At the r2SCAN on HSE06 geometries level, O_N–C_B in c-boron nitride (charge -1, spin 1/2, about Cs symmetry, nucleus: B with 4 N at 1.55 to 1.61 Å, 2.6 Å from the atom with the most spin, mean of 2 alike) (remark: in a test radical the isotropic part was over 25% off the all-electron value) shows an isotropic ¹¹B hyperfine coupling a of 22.2 MHz and an axial ¹¹B hyperfine coupling b (A∥ = a + 2b) of 2.27 MHz.